DFT results

[mBEEF] AlPt4Sr2Zn3 (P-4m2), V_Zn[0] (4-fold site), 40 atoms per supercell: density of states within about 0.4 eV of the Fermi level = 0.321 states/eV per atom
[HSEsol] AgBrCl, V_Ag[0] in a sheet, 36 atoms per supercell (remark: doubtful: the run may have ended in a false, metastable or unconverged electronic or spin state): density of states within about 0.4 eV of the Fermi level = 0.571 states/eV per atom
[DFT (PBEsol)] B2 TiRu (Pm-3m), Cu substituting for Ti, 1 in 16: density of states within about 0.4 eV of the Fermi level = 0.380 states/eV per atom
[AM05] Al2CuPd (P4/mmm), V_Cu[0], 32 atoms per supercell: density of states within about 0.4 eV of the Fermi level = 0.216 states/eV per atom
[WC] Ca2GaP3Pt7 (I-4m2), Ga_Pt[0] (site 1 of 4), 26 atoms per supercell: density of states within about 0.4 eV of the Fermi level = 0.367 states/eV per atom
[DFT (r2SCAN)] AgPd5Sn3 (P63/mcm), V_Pd[0] (11-fold site), 36 atoms per supercell: density of states within about 0.4 eV of the Fermi level = 0.340 states/eV per atom
[DFT (PBEsol)] C2SiV3 (P63/mmc), As_Si, site fraction 1/8: density of states within about 0.4 eV of the Fermi level = 0.696 states/eV per atom
[HSE12] MAX-phase CGaNb2, Ge_Ga, site fraction 1/8: density of states within about 0.4 eV of the Fermi level = 0.290 states/eV per atom